{"compound": "MgCd3Te4", "space_group": "Amm2", "method": "GW (G0W0@r2SCAN)", "computed energy band gap [eV]": 2.21}
{"compound": "BaN₂Br₂", "space_group": "#164", "method": "HSE", "computed energy band gap [eV]": 5.45}